Calculated properties

Compound & Symmetry & Case & Theory & Remark & Result \\
\hline
2H-aluminum nitride & - & point defect Ba_Al, q = -1, n_def = 1 × 10²⁰ cm⁻³, no scattering by free carriers & r²SCAN + T-matrix and Boltzmann transport & this method missed its lab check on dopants that give free carriers; the defect's scattering is probably a little low & mean phonon-defect scattering rate from the force-constant change alone (2 THz) 1.7 ns⁻¹; mean phonon-defect scattering rate from the force-constant change alone (3 THz) 15 ns⁻¹; mean phonon-defect scattering rate from the force-constant change alone (4 THz) 150 ns⁻¹; mean phonon-defect scattering rate from the force-constant change alone (6 THz) 190 ns⁻¹; mean phonon-defect scattering rate from the force-constant change alone (8 THz) 130 ns⁻¹; mean phonon-defect scattering rate from the force-constant change alone (12 THz) 77 ns⁻¹ \\
diamond cubic silicon & Fd3̄m, no. 227 & point defect Ptᵢ, N_defect = 1E+20 cm-3, zero defect charge & r²SCAN + T-matrix and Boltzmann transport & this method missed its lab check; rough, as an atom is too loosely held to be harmonic & mean phonon-defect scattering rate from the force-constant change alone (1 THz) 0.032 ns⁻¹; mean phonon-defect scattering rate from the force-constant change alone (1.5 THz) 0.18 ns⁻¹; mean phonon-defect scattering rate from the force-constant change alone (2 THz) 0.74 ns⁻¹; mean phonon-defect scattering rate from the force-constant change alone (3 THz) 73 ns⁻¹; mean phonon-defect scattering rate from the force-constant change alone (4 THz) 94 ns⁻¹; mean phonon-defect scattering rate from the force-constant change alone (6 THz) 170 ns⁻¹ \\
4H-SiC & P63mc & O on C's site, 4H polytype, hexagonal (h) C site, charge +1, 1 unpaired electron, no free-carrier scattering, 1e20 defects/cm³ & r²SCAN + T-matrix and Boltzmann transport & this method missed its lab check on dopants that give free carriers; the defect's scattering is probably a little low; leaves out scattering by the defect's spin or reorientation & mean phonon-defect scattering rate from the force-constant change alone (2 THz) 0.32 ns⁻¹; mean phonon-defect scattering rate from the force-constant change alone (3 THz) 1.9 ns⁻¹; mean phonon-defect scattering rate from the force-constant change alone (4 THz) 7.7 ns⁻¹; mean phonon-defect scattering rate from the force-constant change alone (6 THz) 120 ns⁻¹; mean phonon-defect scattering rate from the force-constant change alone (8 THz) 120 ns⁻¹; mean phonon-defect scattering rate from the force-constant change alone (12 THz) 90 ns⁻¹ \\
3C-gallium phosphide & - & point defect S_P, q = +1, n_def = 1 × 10²⁰ cm⁻³, no scattering by free carriers & PBEsol (partly with r²SCAN force constants) + T-matrix and Boltzmann transport & the same calculation in r2SCAN missed its lab check on dopants that give free carriers; the defect's scattering is probably a little low & mean phonon-defect scattering rate from the force-constant change alone (0.5 THz) 0.0011 ns⁻¹; mean phonon-defect scattering rate from the force-constant change alone (1 THz) 0.022 ns⁻¹; mean phonon-defect scattering rate from the force-constant change alone (1.5 THz) 0.19 ns⁻¹; mean phonon-defect scattering rate from the force-constant change alone (2 THz) 1.6 ns⁻¹; mean phonon-defect scattering rate from the force-constant change alone (3 THz) 16 ns⁻¹ \\
wurtzite zinc oxide & - & point defect In_Zn, q = +1, n_def = 1 × 10²⁰ cm⁻³, no scattering by free carriers & r²SCAN + T-matrix and Boltzmann transport & this method missed its lab check on dopants that give free carriers; the defect's scattering is probably a little low; the longest shear waves are probably too slow & mean phonon-defect scattering rate from the force-constant change alone (0.5 THz) 0.014 ns⁻¹; mean phonon-defect scattering rate from the force-constant change alone (1 THz) 0.19 ns⁻¹ \\
beta-gallium oxide & - & point defect Mg_Ga, octahedral Ga position, defect charge -1, N_defect = 1 x 10^20 cm^-3, carrier scattering of phonons omitted & HSE06 (partly with r²SCAN force constants) + T-matrix and Boltzmann transport & the same calculation in r2SCAN missed its lab check on dopants that give free carriers; the defect's scattering is probably a little low & mean phonon-defect scattering rate from the force-constant change alone (1.5 THz) 0.15 ns⁻¹; mean phonon-defect scattering rate from the force-constant change alone (2 THz) 0.70 ns⁻¹; mean phonon-defect scattering rate from the force-constant change alone (3 THz) 3.2 ns⁻¹; mean phonon-defect scattering rate from the force-constant change alone (4 THz) 11 ns⁻¹; mean phonon-defect scattering rate from the force-constant change alone (6 THz) 17 ns⁻¹ \\
rhombohedral indium gallium zinc oxide & R3m, no. 160 & point defect La_Ga, ordered approximant, 1×10²⁶ neutral defects/m³ & r²SCAN + T-matrix and Boltzmann transport & this method missed its lab check; the real, disordered material conducts heat much less well & mean phonon-defect scattering rate from the force-constant change alone (0.5 THz) 0.016 ns⁻¹; mean phonon-defect scattering rate from the force-constant change alone (1 THz) 0.31 ns⁻¹; mean phonon-defect scattering rate from the force-constant change alone (1.5 THz) 2.6 ns⁻¹; mean phonon-defect scattering rate from the force-constant change alone (2 THz) 77 ns⁻¹; mean phonon-defect scattering rate from the force-constant change alone (3 THz) 70 ns⁻¹; mean phonon-defect scattering rate from the force-constant change alone (4 THz) 52 ns⁻¹ \\
diamond-cubic Ge & Fd-3m & Rh on Ge's site, charge -1, no free-carrier scattering, 1e20 defects/cm³ & PBEsol (partly with r²SCAN force constants) + T-matrix and Boltzmann transport & the same calculation in r2SCAN missed its lab check on dopants that give free carriers; rough, as its electronic state depends on the k-points; the host's gap nearly or wholly closes in this functional; the force constants are rough; sensitive to a small gap between the defect's levels & mean phonon-defect scattering rate from the force-constant change alone (0.5 THz) 5.4 ns⁻¹; mean phonon-defect scattering rate from the force-constant change alone (1 THz) 110 ns⁻¹; mean phonon-defect scattering rate from the force-constant change alone (1.5 THz) 29 ns⁻¹; mean phonon-defect scattering rate from the force-constant change alone (2 THz) 63 ns⁻¹; mean phonon-defect scattering rate from the force-constant change alone (3 THz) 63 ns⁻¹; mean phonon-defect scattering rate from the force-constant change alone (4 THz) 9.8 ns⁻¹ \\
β-silicon nitride & - & point defect O_N, site: N 2c (3-fold axis), charge state: +1, 1E20 defects/cc, w/o free-carrier scattering & HSE06 (partly with r²SCAN force constants) + T-matrix and Boltzmann transport & the same calculation in r2SCAN missed its lab check on dopants that give free carriers; the defect's scattering is probably a little low; this method makes the pure crystal's conductivity far too high & mean phonon-defect scattering rate from the force-constant change alone (2 THz) 0.019 ns⁻¹; mean phonon-defect scattering rate from the force-constant change alone (3 THz) 0.34 ns⁻¹; mean phonon-defect scattering rate from the force-constant change alone (4 THz) 0.31 ns⁻¹; mean phonon-defect scattering rate from the force-constant change alone (6 THz) 3.6 ns⁻¹; mean phonon-defect scattering rate from the force-constant change alone (8 THz) 13 ns⁻¹; mean phonon-defect scattering rate from the force-constant change alone (12 THz) 19 ns⁻¹ \\
cassiterite (tin dioxide) & - & point defect Feᵢ, 1 × 10^20 defects per cm^3, each with charge +3 and 5 unpaired electrons, no phonon scattering by free carriers & PBEsol (partly with r²SCAN force constants) + T-matrix and Boltzmann transport & the same calculation in r2SCAN missed its lab check on dopants that give free carriers; the defect's scattering is probably a little low; leaves out scattering by the defect's spin or reorientation; rough, as an atom is too loosely held to be harmonic & mean phonon-defect scattering rate from the force-constant change alone (1.5 THz) 35 ns⁻¹; mean phonon-defect scattering rate from the force-constant change alone (2 THz) 41 ns⁻¹; mean phonon-defect scattering rate from the force-constant change alone (3 THz) 120 ns⁻¹; mean phonon-defect scattering rate from the force-constant change alone (4 THz) 140 ns⁻¹; mean phonon-defect scattering rate from the force-constant change alone (6 THz) 150 ns⁻¹; mean phonon-defect scattering rate from the force-constant change alone (8 THz) 200 ns⁻¹ \\
BN & F-43m & F on N's site, neutral, 1e20 defects/cm³ & PBEsol (partly with r²SCAN force constants) + T-matrix and Boltzmann transport & the same calculation in r2SCAN missed its lab check; from a small supercell, whose images affect the defect strongly; rough, as a distortion around the defect is nearly unstable & mean phonon-defect scattering rate from the force-constant change alone (3 THz) 0.90 ns⁻¹; mean phonon-defect scattering rate from the force-constant change alone (4 THz) 4.8 ns⁻¹; mean phonon-defect scattering rate from the force-constant change alone (6 THz) 490 ns⁻¹; mean phonon-defect scattering rate from the force-constant change alone (8 THz) 23 ns⁻¹; mean phonon-defect scattering rate from the force-constant change alone (12 THz) 100 ns⁻¹; mean phonon-defect scattering rate from the force-constant change alone (16 THz) 130 ns⁻¹ \\
cubic diamond (carbon) & - & point defect Pd_C, charge state +1, 1 unpaired electron, free-carrier scattering neglected, defect concentration 1 × 10²⁰ cm⁻³ & PBEsol (partly with r²SCAN force constants) + T-matrix and Boltzmann transport & the same calculation in r2SCAN missed its lab check on dopants that give free carriers; leaves out scattering by the defect's spin or reorientation; rough, as its spin state depends on the k-points & mean phonon-defect scattering rate from the force-constant change alone (4 THz) 11 ns⁻¹; mean phonon-defect scattering rate from the force-constant change alone (6 THz) 270 ns⁻¹; mean phonon-defect scattering rate from the force-constant change alone (8 THz) 440 ns⁻¹; mean phonon-defect scattering rate from the force-constant change alone (12 THz) 130 ns⁻¹; mean phonon-defect scattering rate from the force-constant change alone (16 THz) 140 ns⁻¹; mean phonon-defect scattering rate from the force-constant change alone (24 THz) 99 ns⁻¹ \\
monoclinic HfO2 & P21/c & As on O's site, threefold O site, charge -1, As relaxed off the site, no free-carrier scattering, 1e20 defects/cm³ & HSE06 (partly with r²SCAN force constants) + T-matrix and Boltzmann transport & the same calculation in r2SCAN missed its lab check on dopants that give free carriers; the defect's scattering is probably a little low; the host's anharmonic force constants fit less well than usual & mean phonon-defect scattering rate from the force-constant change alone (1.5 THz) 9.2 ns⁻¹; mean phonon-defect scattering rate from the force-constant change alone (2 THz) 65 ns⁻¹; mean phonon-defect scattering rate from the force-constant change alone (3 THz) 97 ns⁻¹; mean phonon-defect scattering rate from the force-constant change alone (4 THz) 92 ns⁻¹; mean phonon-defect scattering rate from the force-constant change alone (6 THz) 140 ns⁻¹; mean phonon-defect scattering rate from the force-constant change alone (8 THz) 140 ns⁻¹ \\
α-alumina & R3̄c, no. 167 & point defect Au_Al, 1×10²⁰ cm⁻³ defects in the -2 charge state, Au displaced from the lattice site on relaxation, without phonon–carrier scattering & HSE06 (partly with r²SCAN force constants) + T-matrix and Boltzmann transport & the same calculation in r2SCAN missed its lab check on dopants that give free carriers; the defect's scattering is probably a little low & mean phonon-defect scattering rate from the force-constant change alone (2 THz) 1.6 ns⁻¹; mean phonon-defect scattering rate from the force-constant change alone (3 THz) 7.9 ns⁻¹; mean phonon-defect scattering rate from the force-constant change alone (4 THz) 30 ns⁻¹; mean phonon-defect scattering rate from the force-constant change alone (6 THz) 280 ns⁻¹; mean phonon-defect scattering rate from the force-constant change alone (8 THz) 200 ns⁻¹; mean phonon-defect scattering rate from the force-constant change alone (12 THz) 230 ns⁻¹ \\
B3 aluminum antimonide & - & point defect In_Al, N_defect = 1E+20 cm-3, zero defect charge & HSE06 (partly with r²SCAN force constants) + T-matrix and Boltzmann transport & the same calculation in r2SCAN missed its lab check & mean phonon-defect scattering rate from the force-constant change alone (0.5 THz) 0.0024 ns⁻¹; mean phonon-defect scattering rate from the force-constant change alone (1 THz) 0.058 ns⁻¹; mean phonon-defect scattering rate from the force-constant change alone (1.5 THz) 1.4 ns⁻¹; mean phonon-defect scattering rate from the force-constant change alone (2 THz) 15 ns⁻¹; mean phonon-defect scattering rate from the force-constant change alone (3 THz) 8.7 ns⁻¹ \\
zinc-blende aluminum arsenide & F4̄3m, no. 216 & point defect Fe_Al, 1 × 10^20 defects per cm^3, each with charge -1 and 4 unpaired electrons, no phonon scattering by free carriers & HSE06 (partly with r²SCAN force constants) + T-matrix and Boltzmann transport & the same calculation in r2SCAN missed its lab check on dopants that give free carriers; the defect's scattering is probably a little low; leaves out scattering by the defect's spin or reorientation & mean phonon-defect scattering rate from the force-constant change alone (0.5 THz) 0.011 ns⁻¹; mean phonon-defect scattering rate from the force-constant change alone (1 THz) 0.20 ns⁻¹; mean phonon-defect scattering rate from the force-constant change alone (1.5 THz) 1.3 ns⁻¹; mean phonon-defect scattering rate from the force-constant change alone (2 THz) 8.7 ns⁻¹; mean phonon-defect scattering rate from the force-constant change alone (3 THz) 51 ns⁻¹; mean phonon-defect scattering rate from the force-constant change alone (4 THz) 33 ns⁻¹ \\